{"formula": "monoclinic aluminum niobate", "sg": "#12", "xc": "MPB, on r²SCAN with the gap of HSE06", "least pitch of two waveguides at 450 nm [nm]": 781}
{"formula": "barium magnesium tantalate", "sg": "#164", "xc": "MPB, on r²SCAN with the gap of HSE06", "least pitch of two waveguides at 450 nm [nm]": 755}